DFT results

r²SCAN+rVV10 run on rubidium indium arsenide Rb3In2As2 (space group Immm), (017) facet finished: surface energy = 0.36 J/m2
r²SCAN run on thallium hafnium telluride TlHfTe2 (space group R-3m), (0001) facet finished: surface energy = 0.04 J/m2
r²SCAN run on Mn6Co6Ga3Ge (space group R-3m), (11-23) surface finished: surface energy = 1.97 J/m2
r²SCAN+rVV10 run on Sr2Bi2O2S3 (space group C2/m), (31-1) surface finished: surface energy = 0.57 J/m2
r²SCAN run on yttrium gallium nitride YGaN2 (space group Pmc2_1), (120) facet finished: surface energy = 1.27 J/m2
r²SCAN run on Ta-Mo compound TaMo4 (space group I4/mmm), (112) facet finished: surface energy = 3.27 J/m2
r²SCAN run on AgAl3P2Te2(001) surface (space group P-4m2) finished: surface energy = 0.41 J/m2
r²SCAN+rVV10 run on AsSmTe(112) surface (space group Pnma) finished: surface energy = 0.95 J/m2